Computed values

Formula; Space group; Case; Functional; Remark; Result
amorphous form of InGaZnO4; -; "Zn atom (with a share of the trapped electrons; neighbours O at 1.99, 2.02, 2.04 and 2.19 Å; nearest metal In at 2.73 Å; 2.15 Å from the defect) at an O vacancy (charge 0; the missing O was bonded to 2 In, 1 Ga and 1 Zn; nearest metals In at 2.1 Å, Zn at 2.2 Å, In at 2.3 Å, Ga at 2.4 Å and Zn at 3.3 Å)"; LAK ΔSCF on r²SCAN geometries; "not checked against measurements; a learned potential made the glass"; Zn 2p BE shift vs. mean Zn BE of the defect-free film -0.32 eV
a-In–Ga–Zn–O with cation ratio In:Ga:Zn = 1:1:2; -; "Zn atom (neighbours O at 2.01, 2.03 and 2.07 Å; H at 1.65 Å; nearest metal Zn at 2.63 Å; 1.65 Å from the defect) at an O vacancy holding one H (charge -1; as H on metal; the missing O was bonded to 1 In and 2 Zn; nearest metals Zn at 1.9 Å, Zn at 2.3 Å, Zn at 2.9 Å, In at 2.9 Å and Zn at 3.3 Å)"; LAK ΔSCF on r²SCAN geometries; "not checked against measurements; a learned potential made the glass; it may ionize in a larger cell; metals trap two of the electrons, and in HSE06 such forms are almost never as stable as charge +1; includes a lasting rearrangement of the glass; without the cell's charged background, about 0.2 eV higher per unit of positive charge"; Zn 2p BE shift vs. mean Zn BE of the defect-free film 0.49 eV
non-crystalline In-Zn oxide of metal composition In:Zn = 1:3; -; "Zn atom (with a share of the trapped electrons; neighbours O at 1.97, 1.99 and 2.14 Å; nearest metal Zn at 2.54 Å; 1.82 Å from the defect) at an O vacancy (charge 0; the missing O was bonded to 1 In and 3 Zn; nearest metals Zn at 1.4 Å, Zn at 1.8 Å, In at 2.0 Å, Zn at 2.5 Å and Zn at 3.1 Å)"; HSE06 ΔSCF on r²SCAN geometries; "not checked against measurements; a learned potential made the glass; the structure isn't a minimum in HSE06"; Zn 2p BE shift vs. mean Zn BE of the defect-free film -0.03 eV
a-In–Ga–Zn–O with cation ratio In:Ga:Zn = 5:1:3; -; metal atom (of those within 4 Å) whose 1s level changes most at an O vacancy (charge +2); r²SCAN ΔSCF; "not checked against measurements; a learned potential made the glass; without the cell's charged background, about 0.2 eV higher per unit of positive charge; most sites include a lasting rearrangement of the glass"; "ΔE_B(Zn 2p) relative to the Zn average in the defect-free film (mean of 6 sites where the atom is Zn) 0.68 eV; lowest Zn 2p binding energy shift among 6 Zn sites with respect to the Zn average in the defect-free film -0.12 eV; highest Zn 2p core-level shift among 6 Zn sites, relative to the mean Zn 2p binding energy of the defect-free film 1.23 eV"
wurtzite ZnO; P63mc; Mg on Zn's site next to a vacancy of Zn, charge -2, atom: Zn with 4 O at 1.88 to 2.05 Å, 3.2 Å from the defect; r²SCAN ΔSCF; such values missed their lab check, which had only other elements; "ΔBE(Zn 2p) vs. defect-free bulk -0.99 eV; Zn 2p initial-state CLS vs. defect-free bulk -0.99 eV; final-state contribution to the Zn 2p core-level shift relative to the perfect crystal 0.00 eV"
non-crystalline In-Zn oxide of metal composition In:Zn = 1:5; -; "metal with a share of the trapped electrons at an O vacancy holding one H (charge -1; with two electrons trapped on metals)"; HSE06 ΔSCF on r²SCAN geometries; "not checked against measurements; a learned potential made the glass; without the cell's charged background, about 0.2 eV higher per unit of positive charge; most sites may ionize in a larger cell; most sites are probably less stable than at charge +1"; "ΔE_B(Zn 2p) relative to the Zn average in the defect-free film (mean of 6 sites where the atom is Zn) 0.15 eV; lowest Zn 2p binding energy shift among 6 Zn sites with respect to the Zn average in the defect-free film -0.29 eV; highest Zn 2p core-level shift among 6 Zn sites, relative to the mean Zn 2p binding energy of the defect-free film 0.60 eV"
a-In–Ga–Zn–O with cation ratio In:Ga:Zn = 1:2:1; -; "Zn atom (neighbours O at 1.88, 1.99, 2.05 and 2.10 Å; nearest metal Ga at 2.92 Å; 3.76 Å from the defect) at interstitial H (charge +1; as a hydroxyl; nearest metals Ga at 2.4 Å, Ga at 2.4 Å, Ga at 2.7 Å, Ga at 2.8 Å and Ga at 3.2 Å)"; r²SCAN ΔSCF; "not checked against measurements; a learned potential made the glass; includes a lasting rearrangement of the glass; without the cell's charged background, about 0.2 eV higher per unit of positive charge"; Zn 2p BE shift vs. mean Zn BE of the defect-free film 0.18 eV
amorphous Ga-Zn oxide (Ga:Zn = 1:1); -; "Zn atom (with a share of the trapped electrons; neighbours O at 1.99, 2.00 and 2.06 Å; nearest metal Ga at 2.43 Å; 1.84 Å from the defect) at an O vacancy (charge 0; the missing O was bonded to 2 Ga and 1 Zn; nearest metals Ga at 1.4 Å, Zn at 1.8 Å, Ga at 2.1 Å, Ga at 3.3 Å and Zn at 3.3 Å)"; LAK ΔSCF on r²SCAN geometries; "not checked against measurements; a learned potential made the glass"; Zn 2p BE shift vs. mean Zn BE of the defect-free film -0.05 eV
amorphous SiO2 on amorphous InGaZnO4 (model 2); -; "Zn atom (bonded to 5 O at 2.03 to 2.21 Å; 6.7 Å into the amorphous InGaZnO4 from the interface) in a stack"; HSE06 ΔSCF; "atoms' shifts narrowly missed their lab check; one small model of the interface"; Zn 2p core-level shift with respect to the mean binding energy in the a-InGaZnO4 interior 0.07 eV
a-In–Ga–Zn–O with cation ratio In:Ga:Zn = 3:1:2; -; "Zn atom (neighbours O at 1.97, 2.02, 2.12 and 2.17 Å; H at 1.71 Å; nearest metal Ga at 2.74 Å; 1.71 Å from the defect) at interstitial H (charge -1; as H on metal; nearest metals Zn at 1.7 Å, Ga at 1.8 Å, In at 2.6 Å, Ga at 3.2 Å and Zn at 3.2 Å)"; HSE06 ΔSCF on r²SCAN geometries; "not checked against measurements; a learned potential made the glass; usually not the lowest form at this charge; without the cell's charged background, about 0.2 eV higher per unit of positive charge"; Zn 2p BE shift vs. mean Zn BE of the defect-free film -0.42 eV
a-In–Ga–Zn–O with cation ratio In:Ga:Zn = 2:1:1; -; metal atom (of those within 4 Å) whose 1s level changes most at interstitial H (charge +1); LAK ΔSCF on r²SCAN geometries; "not checked against measurements; a learned potential made the glass; without the cell's charged background, about 0.2 eV higher per unit of positive charge; some sites aren't minima in HSE06; some sites include a lasting rearrangement of the glass"; "ΔE_B(Zn 2p) relative to the Zn average in the defect-free film (mean of 6 sites where the atom is Zn) 0.28 eV; lowest Zn 2p binding energy shift among 6 Zn sites with respect to the Zn average in the defect-free film 0.09 eV; highest Zn 2p core-level shift among 6 Zn sites, relative to the mean Zn 2p binding energy of the defect-free film 0.68 eV"
bilayer of a-HfO2 on top of a-InGa3Zn2O8; -; "Zn atom (bonded to 4 O at 1.89 to 2.12 Å; 6.2 Å into the amorphous InGa3Zn2O8 from the interface) in a stack"; PBEsol ΔSCF on HSE06 geometries; "atoms' shifts narrowly missed their lab check; one small model of the interface"; "Zn 2p core-level shift with respect to the mean binding energy in the a-InGa3Zn2O8 interior 0.29 eV; ΔE_B(Zn 2p, initial state) relative to the amorphous InGa3Zn2O8 interior mean 0.31 eV; screening contribution to the Zn 2p binding energy shift relative to the average in the amorphous InGa3Zn2O8 interior -0.02 eV"
a-In–Ga–Zn–O with cation ratio In:Ga:Zn = 1:1:4; -; "Zn atom (with a share of the trapped electrons; neighbours O at 1.92, 1.98 and 2.05 Å; nearest metal In at 2.58 Å; 2.47 Å from the defect) at interstitial H (charge -1; as a hydroxyl; nearest metals Zn at 2.4 Å, Zn at 2.5 Å, Ga at 2.5 Å, Ga at 2.8 Å and In at 3.2 Å)"; LAK ΔSCF on r²SCAN geometries; "not checked against measurements; a learned potential made the glass; it may ionize in a larger cell; metals trap two of the electrons, and in HSE06 such forms are almost never as stable as charge +1; includes a lasting rearrangement of the glass; without the cell's charged background, about 0.2 eV higher per unit of positive charge"; Zn 2p BE shift vs. mean Zn BE of the defect-free film -0.29 eV
non-crystalline Ga-Zn oxide of metal composition Ga:Zn = 2:1; -; "Zn atom (with a share of the trapped electrons; neighbours O at 1.94 and 2.04 Å; nearest metal Zn at 2.33 Å; 2.61 Å from the defect) at interstitial H (charge -1; as a hydroxyl; nearest metals Zn at 2.4 Å, Zn at 2.5 Å, Zn at 2.6 Å, Zn at 2.8 Å and Ga at 2.8 Å)"; HSE06 ΔSCF on r²SCAN geometries; "not checked against measurements; a learned potential made the glass; metals trap two of the electrons, and in HSE06 such forms are almost never as stable as charge +1; includes a lasting rearrangement of the glass; without the cell's charged background, about 0.2 eV higher per unit of positive charge"; Zn 2p BE shift vs. mean Zn BE of the defect-free film -0.36 eV
non-crystalline In-Zn oxide of metal composition In:Zn = 1:2; -; "Zn atom (neighbours O at 1.93, 1.95, 1.96 and 2.05 Å; nearest metal Zn at 3.02 Å; 2.3 Å from the defect) at interstitial H (charge +1; as a hydroxyl; nearest metals Zn at 2.3 Å, In at 2.6 Å, In at 2.8 Å, In at 2.9 Å and Zn at 3.2 Å)"; HSE06 ΔSCF on r²SCAN geometries; "not checked against measurements; a learned potential made the glass; without the cell's charged background, about 0.2 eV higher per unit of positive charge"; Zn 2p BE shift vs. mean Zn BE of the defect-free film -0.02 eV
a-In–Ga–Zn–O with cation ratio In:Ga:Zn = 1:3:6; -; "Zn atom (with a share of the trapped electrons; neighbours O at 1.93 and 1.98 Å; nearest metal Zn at 2.47 Å; 1.63 Å from the defect) at an O vacancy holding one H (charge -1; as H on metal; the missing O was bonded to 1 Ga and 3 Zn; nearest metals Zn at 1.4 Å, Zn at 1.4 Å, Zn at 1.6 Å, Zn at 3.4 Å and Zn at 3.4 Å)"; LAK ΔSCF on r²SCAN geometries; "not checked against measurements; a learned potential made the glass; metals trap two of the electrons, and in HSE06 such forms are almost never as stable as charge +1; without the cell's charged background, about 0.2 eV higher per unit of positive charge"; Zn 2p BE shift vs. mean Zn BE of the defect-free film 0.09 eV
amorphous In-Ga-Zn oxide (In:Ga:Zn = 5:1:6); -; "Zn atom (neighbours O at 1.95, 1.99, 2.01 and 2.06 Å; H at 1.86 Å; nearest metal Zn at 2.85 Å; 1.86 Å from the defect) at interstitial H (charge -1; as H on metal; nearest metals Zn at 1.9 Å, In at 2.0 Å, In at 2.2 Å, Zn at 3.2 Å and Ga at 3.3 Å)"; HSE06 ΔSCF on r²SCAN geometries; "not checked against measurements; a learned potential made the glass; usually not the lowest form at this charge; without the cell's charged background, about 0.2 eV higher per unit of positive charge"; Zn 2p BE shift vs. mean Zn BE of the defect-free film -0.18 eV
amorphous In-Ga-Zn oxide (In:Ga:Zn = 10:1:1); -; "Zn atom (neighbours O at 2.01, 2.01, 2.02, 2.13 and 2.43 Å; nearest metal Ga at 3.01 Å; 2.42 Å from the defect) at interstitial H (charge +1; as a hydroxyl; nearest metals Zn at 2.4 Å, In at 2.6 Å, Ga at 2.6 Å, In at 2.7 Å and In at 2.8 Å)"; r²SCAN ΔSCF; "not checked against measurements; a learned potential made the glass; without the cell's charged background, about 0.2 eV higher per unit of positive charge"; Zn 2p BE shift vs. mean Zn BE of the defect-free film 0.44 eV
a-In–Ga–Zn–O with cation ratio In:Ga:Zn = 2:2:1; -; "Zn atom (with a share of the trapped electrons; neighbours O at 1.95, 2.12 and 2.29 Å; nearest metal Zn at 2.50 Å; 2.57 Å from the defect) at interstitial H (charge -1; as a hydroxyl; nearest metals Ga at 2.4 Å, Zn at 2.6 Å, Zn at 2.6 Å, In at 2.8 Å and Ga at 2.9 Å)"; HSE06 ΔSCF on r²SCAN geometries; "not checked against measurements; a learned potential made the glass; it may ionize in a larger cell; metals trap two of the electrons, and in HSE06 such forms are almost never as stable as charge +1; without the cell's charged background, about 0.2 eV higher per unit of positive charge"; Zn 2p BE shift vs. mean Zn BE of the defect-free film -0.28 eV
Si; -; complex of Zn on a lattice site and In on a lattice site, charge -1, atom: Zn with 3 Si at 2.32 Å and 1 In at 2.85 Å, part of the defect; HSE06 ΔSCF on r²SCAN geometries; "such values missed their lab check, which had only other elements; one k-point can split like atoms by about 0.3 eV"; ΔE_B(Zn 2p) relative to Zn_Si (q = -2) 1.12 eV
amorphous HfO2 on amorphous InGaZnO4; -; "Zn atom (bonded to 4 O at 1.93 to 2.19 Å; 0.1 Å into the amorphous HfO2 from the interface) in a stack"; HSE06 ΔSCF; "atoms' shifts narrowly missed their lab check; one small model of the interface; the band offset between the layers probably has the wrong sign"; Zn 2p core-level shift with respect to the mean binding energy in the a-InGaZnO4 interior -0.69 eV
a-In–Ga–Zn–O with cation ratio In:Ga:Zn = 1:3:2; -; "Zn atom (with a share of the trapped electrons; neighbours O at 1.96, 2.00 and 2.04 Å; nearest metal Ga at 2.46 Å; 1.52 Å from the defect) at an O vacancy (charge 0; the missing O was bonded to 1 In, 1 Ga and 2 Zn; nearest metals Ga at 1.5 Å, Zn at 1.5 Å, Zn at 2.3 Å, In at 2.7 Å and Ga at 3.4 Å)"; r²SCAN ΔSCF; "not checked against measurements; a learned potential made the glass"; Zn 2p BE shift vs. mean Zn BE of the defect-free film -0.10 eV